Simulation summary

[DFT (r2SCAN)] Hf4NbC4N in Cm, dilute Zn solute: solution energy of Zn on the Nb site = 2.64 eV, solution energy of Zn on the Nb site at saturation = 2.64 eV, volume change per Zn atom substituting for Nb = 1.7 Å^3